substitutional Ti_Al at the coincidence boundary between NiAl (110) and N-terminated wz-AlN (000-1), minimum-energy site, areal solute density 1/0.93 nm⁻², commensurate 8:11 surface cells, θ = 12.4°, ε(AlN) = 3.7%, -2.7% | r²SCAN (remark: an idealized interface, with no sites tried inside the AlN) | nearest N neighbour distance from the Ti solute 2.16 Å | nearest Ni neighbour distance from the Ti solute 2.34 Å | nearest Al neighbour distance from the Ti solute 2.63 Å | Bader charge of solute Ti 1.54 e | Voronoi cell volume of the Ti solute 11.7 Å³